Simulation summary

bare Co(0001) surface, ordered monolayer of the phosphonic acid C8H19O3P (R-PO(OH)2 → RPO3H* + ½ H2, R = octyl), molecules packed at 3.81 per nm², 1 to a cell
functional: optB88-vdW on rev-vdW-DF2 geometries
remark: not checked against measurements; uncertain by about 0.2 μB
spin moment change Δms of the FM slab on coating: 0.1 μB per molecule